Calculated properties

crystal  system  theory  remark  ⁷¹Ga quadrupolar coupling constant C_Q [MHz]  electric field gradient asymmetry parameter
underdense amorphous InGaZnO4 of density 5.24 g/cm³  Ga atom (neighbours O at 1.82, 1.84 and 1.90 Å; H at 1.56 Å; nearest metal Zn at 3.09 Å; 1.56 Å from the defect) at interstitial H (charge -1; as H on metal; nearest metals Ga at 1.6 Å, Zn at 3.1 Å, Zn at 3.2 Å, Ga at 3.2 Å and Zn at 3.3 Å)  LAK on r2SCAN geometries  such values missed their lab check; a learned potential made the glass; usually not the lowest form at this charge; the sign means little, as η is near 1  23.2  0.99